First-principles data

formula & symmetry & method & COOH adsorption energy from relaxation with a machine-learned potential [eV] & HCOO adsorption energy from relaxation with a machine-learned potential [eV] & MLFF-predicted E$_{ad}$ of COOH minus that of HCOO on the MLFF-relaxed structure [eV] \\
\hline
(001) InRh$_{2}$Si surface & Pmmn, orthorhombic & PET-MAD, on a structure that it relaxed and DFT didn't & -0.82 & -2.04 & 1.22 \\